Computed values

Li$_{4}$RaSb$_{2}$ in #166, +1% biaxial strain parallel to (0001), zero out-of-plane strain by r2SCAN (remark: without LO-TO splitting) => highest Γ-point phonon frequency 344 cm⁻¹
SnGeSe4 in P-42c by r2SCAN => K$_{0}$ 23 GPa
GaAl3As2PSb in Pm, -0.5% biaxial strain in the (001) plane by HSE06 => largest As–ligand distance in the first coordination shell 2.516 Å, strain perpendicular to the (001) plane 0.248 %
Br$_{4}$KPdRb in #47 by PBEsol => formation enthalpy -1.29 eV/atom
VW2NbSi8 in P4/mmm by r2SCAN => formation enthalpy -0.36 eV/atom
Sc2Cl2I3Br in P1 by PET-OMat-S+D3(BJ) (machine-learned potential) (remark: without LO-TO splitting) => highest Γ-point phonon frequency 306 cm⁻¹
ordered Ba$_{0.2}$Ca$_{0.8}$O in #12 by HSE06 => calculated energy band gap 4.64 eV
CdY in #166 by WC => density of states within about 0.4 eV of the Fermi energy 0.949 states/eV per atom
AuInZr in #216 by HSE06 => calculated energy band gap 0.69 eV
FrKI$_{2}$ in R$\bar{3}$m, ε$_{biax}$ = -1.5% in the (0001) plane by r2SCAN => strain energy 0.927 meV per atom, direction-averaged in-plane stress σ$_{ip}$ (positive for tension) -0.187 GPa
ZrO2 in P42/nmc, +1% biaxial strain in the (100) plane by rigid-ion Morse (force field) (remark: doubtful) => strain energy 3.629 meV per atom, direction-averaged in-plane stress σ$_{ip}$ (positive for tension) 5.183 GPa
Ge$_{2}$HfO$_{8}$Si in #12 by HSE06 => calculated energy band gap 4.36 eV
Mo$_{2}$Ta in #65 by mBEEF (remark: doubtful: it includes the strain energy of another functional's geometry) => formation enthalpy -0.15 eV/atom
Hf3CB2 in I4/mmm by SevenNet-l3i5 (machine-learned potential) => K$_{0}$ 211 GPa
Cu$_{2}$W in #139, lattice parameters set to TaCu$_{2}$ values by HSEsol => lowest zone-center optical phonon frequency (negative if imaginary) 136.1 cm⁻¹
HfS$_{4}$Sc$_{2}$ in #65 by SevenNet-0 (machine-learned potential) => lowest zone-center optical phonon frequency (negative if imaginary) 67.62 cm⁻¹
AsSSbSe$_{2}$ in #12 by PET-OMat-S+D3(BJ) (machine-learned potential) (remark: doubtful: the cell and its end members may not have kept one structure) => E$_{mix}$ (ref. Sb$_{2}$SSe$_{2}$ and As$_{2}$SSe$_{2}$, both R-3m) 12.45 meV per atom
L12 Rh$_{3}$Ti by GAM => lowest zone-center optical phonon frequency (negative if imaginary) 182.9 cm⁻¹
SnSi5 in I-4m2, at 3 GPa by HSE06 => calculated smallest direct gap 0.893 eV
BeCdHgS$_{3}$ in #8 by PBEsol => atomic volume 20.7 Å³ per atom
Ag$_{3}$AuCsRbSb$_{2}$ in #8 by optB86b-vdW => formation enthalpy -0.12 eV/atom
Al$_{2}$Se$_{3}$ in #9, under biaxial strain of -1% in the (001) plane by r2SCAN => static dielectric constant κ 8.4
CuLiTi$_{4}$ in #65 by LDA (remark: doubtful: it includes the strain energy of another functional's geometry) => formation enthalpy 0.05 eV/atom
MgSc$_{2}$Si$_{2}$ in #127 by r2SCAN+rVV10 => formation enthalpy -0.73 eV/atom